Computed values

| Compound | Symmetry | Functional | Remark | Result | observed |
|---|---|---|---|---|---|
| MnV(P₂O₇)₂ | P1 | r2SCAN+U and HSE06 | - | electronic dielectric constant 3.55; ε0 − ε∞ 8.89; refraction index 1.88; birefringence Δn 0.198; below-bandgap Fresnel reflectance 0.094; αel 27.9 Å³ per formula unit | - |
| Nd₃NS₃ | Pnma | r2SCAN meta-GGA | - | electronic dielectric constant 6.63; ε0 − ε∞ 12.1; refraction index 2.57; birefringence Δn 0.054; below-bandgap Fresnel reflectance 0.194; αel 25.4 Å³ per formula unit | - |
| Ca₃B₂S₆ | C2/c | r2SCAN meta-GGA | - | electronic dielectric constant 4.63; ε0 − ε∞ 6.66; refraction index 2.15; birefringence Δn 0.206; below-bandgap Fresnel reflectance 0.134; αel 29.8 Å³ per formula unit | - |
| CsPbPO₄ | Pnma | r2SCAN meta-GGA | - | electronic dielectric constant 3.16; ε0 − ε∞ 13.1; refraction index 1.78; birefringence Δn 0.052; below-bandgap Fresnel reflectance 0.078; αel 12.8 Å³ per formula unit | - |
| CsPO₃ | Pnma | r2SCAN meta-GGA | has imaginary modes | electronic dielectric constant 2.32; refraction index 1.52; birefringence Δn 0.012; below-bandgap Fresnel reflectance 0.043; αel 7.21 Å³ per formula unit; highest polar LO phonon frequency 1308 cm⁻¹ | - |
| LiCa₃RuO₆ | R3̄c | HSE06 hybrid DFT | - | electronic dielectric constant 4.41; refraction index 2.10; birefringence Δn 0.015; below-bandgap Fresnel reflectance 0.126; αel 16.7 Å³ per formula unit | - |
| InGaP₂S₈ | P222 | r2SCAN and r2SCAN+rVV10 | - | electronic dielectric constant 4.05; ε0 − ε∞ 1.54; refraction index 2.01; birefringence Δn 0.137; below-bandgap Fresnel reflectance 0.113; αel 38.9 Å³ per formula unit | - |
| NZP-type SrTi₄(PO₄)₆ | - | HSE06 hybrid DFT | - | electronic dielectric constant 3.27; refraction index 1.81; birefringence Δn 0.013; below-bandgap Fresnel reflectance 0.083; αel 46.6 Å³ per formula unit | - |
| Ba2SrRuO6 | I4/m | HSE06 hybrid DFT | - | electronic dielectric constant 4.91; refraction index 2.21; birefringence Δn 0.046; below-bandgap Fresnel reflectance 0.143; αel 20.9 Å³ per formula unit | - |
| CaPtGeO6 | P-31c | HSE06 hybrid DFT | - | electronic dielectric constant 47.8; refraction index 6.91; birefringence Δn 6.167; below-bandgap Fresnel reflectance 0.558; αel 25.1 Å³ per formula unit | - |
| elpasolite-type (NH₄)₂NaFeF₆ | - | r2SCAN+U and HSE06 | has imaginary modes | electronic dielectric constant 2.13; refraction index 1.46; birefringence Δn 0.000; below-bandgap Fresnel reflectance 0.035; αel 10.1 Å³ per formula unit; highest polar LO phonon frequency 3522 cm⁻¹ | - |
| BaGa2GeO6 | C2/c | HSE06 hybrid DFT | - | electronic dielectric constant 3.02; refraction index 1.74; birefringence Δn 0.100; below-bandgap Fresnel reflectance 0.073; αel 14.6 Å³ per formula unit | - |
| FeC6N6H4 | P21/c | r2SCAN and r2SCAN+rVV10 | - | electronic dielectric constant 2.78; ε0 − ε∞ 1.92; refraction index 1.67; birefringence Δn 0.061; below-bandgap Fresnel reflectance 0.062; αel 19.6 Å³ per formula unit | - |
| Pu(SO₄)(TeO₃) | P2₁/c | HSE06 hybrid DFT | - | electronic dielectric constant 3.92; refraction index 1.98; birefringence Δn 0.213; below-bandgap Fresnel reflectance 0.108; αel 15.3 Å³ per formula unit | - |
| Zn2SiO4 | I-42m | HSE06 hybrid DFT | - | electronic dielectric constant 2.88; refraction index 1.70; birefringence Δn 0.010; below-bandgap Fresnel reflectance 0.067; αel 7.91 Å³ per formula unit | Zn2SiO4 (willemite, R-3): refractive index = 1.691 (at 589 nm), size of the birefringence = 0.03 (at 589 nm) |
| SrBr₂·H₂O | Pnma | HSE06 hybrid DFT | - | electronic dielectric constant 3.06; refraction index 1.75; birefringence Δn 0.016; below-bandgap Fresnel reflectance 0.074; αel 11.1 Å³ per formula unit | - |